Simulation summary

We ran ωB97M-V//ωB97X-D3(BJ) on gaseous Mo(tBu)Cl5 (name: (tert-butyl)pentachloromolybdenum) (remark: spin-contaminated; lacks the spin-orbit correction) and found that its molybdenum 4d content of the orbital containing the added electron in the rearranged negative ion is 77 %, its chlorine 3p content of the orbital containing the added electron in the rearranged negative ion is 18 %, its contribution from outside the free atoms' occupied shells to the added electron's orbital in the rearranged anion is 4 % and its r.m.s. radius of the captured electron's orbital in the anion after structural rearrangement is 1.6 Å.